DFT results

Task: estimate the DFT-r2SCAN result for BaAu3Ga (space group P4/nmm).
Answer: mean Bader effective charge QB of Ba 1.41 e, mean Bader effective charge QB of Au -0.62 e and mean Bader effective charge QB of Ga 0.46 e

Task: estimate the DFT-r2SCAN result for La2Ir5Si4 (space group Fmmm).
Answer: mean Bader effective charge QB of La 1.68 e, mean Bader effective charge QB of Ir -1.47 e and mean Bader effective charge QB of Si 1.00 e

Q: What does DFT-r2SCAN give for CaLaMgAl2Si3O12(OH) (space group P2_1/m)?
A: The mean Bader effective charge QB of O is -1.65 e.

Task: estimate the r2SCAN+U+rVV10 result for CsMgFe2Cl8 (space group P-1).
Answer: mean Bader effective charge QB of Cs 0.89 e, mean Bader effective charge QB of Mg 1.74 e, mean Bader effective charge QB of Fe 1.47 e and mean Bader effective charge QB of Cl -0.70 e

Q: What does DFT-r2SCAN give for Ce2Te7O17Br2 (space group P2/c)?
A: The mean Bader effective charge QB of Ce is 2.51 e, the mean Bader effective charge QB of Te is 2.41 e, the mean Bader effective charge QB of Br is -0.67 e and the mean Bader effective charge QB of O is -1.21 e.

Q: What does r2SCAN+rVV10 give for V4S9Br4 (space group P4/nmm)?
A: The mean Bader effective charge QB of V is 1.51 e, the mean Bader effective charge QB of S is -0.43 e and the mean Bader effective charge QB of Br is -0.54 e.

Task: estimate the r2SCAN+rVV10 result for C14H21BrO3 (space group P2_1).
Answer: mean Bader effective charge QB of C 0.11 e, mean Bader effective charge QB of H 0.04 e, mean Bader effective charge QB of O -0.78 e and mean Bader effective charge QB of Br -0.20 e

Task: estimate the r2SCAN+rVV10 result for Bi3Te2Se2 (space group C2/m).
Answer: mean Bader effective charge QB of Bi 0.84 e, mean Bader effective charge QB of Te -0.47 e and mean Bader effective charge QB of Se -0.79 e